Task: estimate the HISS + one-dimensional multiphonon theory with HSE06 coupling result for a Ta_i center in zincblende GaAs (net spin 3 μB at charge +2 and 2 μB at charge +1) (remark: from an extrapolated curve; other routes probably dominate; such values missed their lab check badly, and real capture can be far faster).
Answer: direct MPE electron capture cross section at 300 K (initial charge +2) 8.3e-18 cm²

Task: estimate the r2SCAN result for an O vacancy with added 2 H near the interface of SiO2 on relaxed Si0.5Ge0.5(001) (0.0 Å into the amorphous SiO2 from interface 1) (remark: one site in one model; one charge is only metastable; the passivant doesn't stay bonded at the defect; the same calculation in HSE06 missed its lab check).
Answer: (+2/+1) charge transition level above the VBM of Si0.5Ge0.5 -0.22 eV, (+2/0) charge transition level above the VBM of Si0.5Ge0.5 -1.73 eV and (+1/0) charge transition level above the VBM of Si0.5Ge0.5 -3.24 eV

Q: What does r²SCAN with HSE06 band edges give for Er on Ta's site in Ta3N5 [Cmcm] (on the 4c site with 6 N neighbours at a mean 2.08 Å, with chemical potentials relative to the elements of -3.47 eV for Er and -1.68 eV for Ta) (remark: the guest's 4f shell is frozen; not checked against measurements)?
A: The formation energy at the VBM for charge state +4 is 1.39 eV, the formation energy at the VBM for charge state +3 is 1.34 eV, the formation energy at the VBM for charge state +2 is 1.78 eV and the formation energy at the VBM for charge state +1 is 2.62 eV.

Task: estimate the HSE06-D3(BJ)//r²SCAN+rVV10 result for the reaction O-SiMe3* + Zr(NMe2)4 → O-Zr(NMe2)3* + SiMe3(NMe2) (inhibitor's displacement; following O-H* + SiMe3(NMe2) → O-SiMe3* + HNMe2; the grafted Si is bonded to one O of the surface) on low-cristobalite SiO2(101) with 4.9 single silanol groups per square nanometre (1.63 nm² cell) (remark: not checked against measurements; a barrierless path may exist; other bonds change too; the saddle may be that of another motion).
Answer: activation energy of the reverse reaction starting from the adsorbed products 2.18 eV

Q: What does PBEsol give for the (V_Ge–Nb_Ge) defect complex in rutile GeO2 (in the lowest form on its migration path) (remark: a rival form or path lies close; not checked against measurements)?
A: The lowest principal value of the defect elastic dipole, q = -3, Fermi energy at the valence-band maximum (expansion positive) is 10.0 eV, the elastic dipole P_mid (intermediate eigenvalue, positive for outward expansion of the crystal), charge -3, E_F = VBM is 20.8 eV and the highest principal component of the elastic dipole tensor, P_max (charge state -3, Fermi level at the valence band maximum, positive for expansion of the host) is 23.4 eV.

Q: What does r2SCAN give for Mg replacing Co at the coincident-site interface formed by Si-terminated CoSi2(111) and Ru(0001) (substituting on the most open Co site, one solute atom per 0.86 nm², matched at 7:13 surface cells, rotated by 5.2°, Ru strained by 2% and 2%) (remark: not checked against measurements; an idealized interface, with no sites tried inside the Ru)?
A: The segregation energy from its most stable form, off the lattice sites beside an empty Co site, in bulk CoSi2 (negative if bound) is -2.49 eV.

Q: What does HSE06 on r²SCAN geometries give for an O atom (bonded to 2 In and 2 Ga; 2.89 Å from the defect) at interstitial H (charge -1; as H on metal; nearest metals In at 1.8 Å, In at 2.2 Å, In at 2.8 Å, Ga at 3.6 Å and In at 3.6 Å) in amorphous In-Ga-Zn oxide (In:Ga:Zn = 3:1:1) (remark: such values missed their lab check; a learned potential made the glass; the structure isn't a minimum in HSE06; usually not the lowest form at this charge; includes a lasting rearrangement of the glass)?
A: The ¹⁷O QCC (C_Q) is 1.80 MHz.

Q: What does rev-vdW-DF2 give for the reaction Ru(CH2CHCHCH2)(PhEt)* → Ru(PhEt)* + CH2CHCHCH2* on Ru(0001) precovered with 1.3 PhEt per nm² (1.59 nm² cell, PhEt: ethylbenzene) (remark: this method missed its lab check on clean surfaces' barriers; the barrier may be far too high, as the path may not begin at the reactant's lowest pose; DFT didn't follow the whole path)?
A: The transition-state level on the energy profile, with the gas-phase reactant as zero is -2.10 eV and the difference in gas-referenced transition-state energy between the covered and clean surfaces (covered − clean) is 0.77 eV.

Q: What does r2SCAN give for an Au_C center in Ta2C [P-3m1, No. 164] (rich limits set by the pure elements or spontaneous vacancies, ignoring other compounds) (remark: not checked against measurements)?
A: The solution energy of Au under Ta-rich conditions, relative to bulk Au is 6.24 eV and the solution energy of Au under C-rich conditions, relative to bulk Au is 8.43 eV.

Task: estimate the HSE06 result for interstitial Na in GaAl3P4 [P-43m] (an ordered alloy).
Answer: r_min(Na–Ga), charge state q = +1 2.56 Å

Q: What does r²SCAN+rVV10//rev-vdW-DF2 give for MoOCl4 adsorbed on the N(CH3)2-precovered Si-terminated Mo3Si(110) surface (3.0 N(CH3)2/nm²) (1.35 nm² cell) (remark: the same calculation in rev-vdW-DF2 missed its lab check on clean surfaces)?
A: The adsorption energy E_ads (negative = bound) is -3.45 eV and the adsorption energy difference from the bare surface (positive if weaker) is 0.22 eV.

Q: What does r2SCAN give for ZrO2:Tm (Pca2₁, 6.25% cation-site substitution, 1.56% of O sites vacant for charge balance) (stress-free, one quasi-random Zr30Tm2O63 cell, single domain, axis 1 the long one and 3 along the polarization as counted from fluorite) (remark: not checked against measurements)?
A: The 33 component of the piezoelectric strain tensor d is -1.6 pm/V, the 31 component of the piezoelectric strain tensor d is -2.6 pm/V, the 32 component of the piezoelectric strain tensor d is -3.1 pm/V, the 15 component of the piezoelectric strain tensor d is -3.1 pm/V, the 24 component of the piezoelectric strain tensor d is 8.9 pm/V and the clamped-film piezoelectric coefficient d33,f along c is -3.39 pm/V.

Q: What does r²SCAN + harmonic transition-state theory give for an additional B atom in a-Ta36Si14N50 (mean over cells, no tunneling) (remark: not checked against measurements; the glass itself settled at a site, which makes this unsure; the glass itself settled at a saddle, which makes this unsure; a most stable site has a host atom moved to another place, and a lower one may have been missed; for H in metallic glasses such barriers are mostly above the measured ones; a learned potential made the glass; may be off by several orders of magnitude)?
A: The log₁₀ D (D in m²/s) at 25 °C is -53.1, the log₁₀ D (D in m²/s) at 100 °C is -43.8 and the log₁₀ D (D in m²/s) at 400 °C is -27.2.

Task: estimate the r²SCAN+rVV10 result for an adatom of Mn on free-standing monolayer 2H-MoS2.
Answer: equilibrium charge state at midgap 1 e

Task: estimate the optB86b-vdW on r²SCAN geometries result for Re dissolved in WN [Pm-3m, No. 221] (rich limits set by the pure elements or spontaneous vacancies, ignoring other compounds) (remark: not checked against measurements).
Answer: W-rich equilibrium activation enthalpy of interstitial diffusion, with its most stable site as the zero of energy 5.68 eV and N-rich equilibrium activation enthalpy of interstitial diffusion, with its most stable site as the zero of energy 6.76 eV

Q: What does HSE06 give for the (S_O–Ag_Zn) defect complex in wurtzite ZnO [P63mc, No. 186] (charge 0, spin 1/2, about C3v symmetry, nucleus: Ag with 3 O at 2.19 to 2.21 Å and 1 S at 2.32 Å, part of the defect and with the most spin) (remark: transition-metal guests' couplings missed their lab check; the orbital term is left out, and may be large)?
A: The Fermi contact term a for ¹⁰⁷Ag is 89.0 MHz and the axial component b of the ¹⁰⁷Ag hyperfine tensor (A_∥ = A_iso + 2b) is -29.2 MHz.